r²SCAN+rVV10 gives a surface O atom (bonded to Ga, and to Si of the adsorbate; 0.4 Å below the adsorbate-free surface's top heavy atom; one of 2 alike) beside the adsorbed product of the step O-H* + O-SiMe2(NMe2)* → (O)2SiMe2* + HNMe2 (earlier: SiMe2(NMe2)2 binds at O-H and loses NMe2 as HNMe2) on OH-terminated amorphous InGaZnO4 (6.9 OH nm⁻²) (coverage 0.86 per nm²) (remark: one small patch, and a learned potential made the glass; the surface is metastable, as it has a lower form; the product may have lower forms) a d(O–Ga) of 1.81 Å and an O–Si bond length to the adsorbate of 1.64 Å.